Calculations on AsAtTe (space group P3m1, No. 156) with r2SCAN shifted to the HSE06 gap + spin-orbit coupling yield a refractive index at 589 nm (across c) of 4.63 and a refractive index at 589 nm (along c) of 4.96.
Calculations on CuMnSe4Sn (space group Imma, No. 74) with r2SCAN yield a field gradient Vzz (Cu) of -0.49 ×10²¹ V/m², a field gradient's asymmetry (Cu) of 0.29, a quadrupole coupling size (Cu) of 2.61 MHz, a highest NQR line (Cu) of 1.32 MHz, a field gradient Vzz (Mn) of 0.70 ×10²¹ V/m² and a field gradient's asymmetry (Mn) of 0.20.
With r2SCAN+rVV10, we obtain for C18H14Cl2CoN2 (space group P2/c, No. 13) a net magnetic moment of 0.00 μB/atom.
With r2SCAN, we obtain for Co8LaP8Y3 (space group P4/mmm, No. 123) a field gradient Vzz (La) of -2.56 ×10²¹ V/m², a field gradient's asymmetry (La) of 0.00, a quadrupole coupling size (La) of 12.7 MHz and a highest NQR line (La) of 2.73 MHz.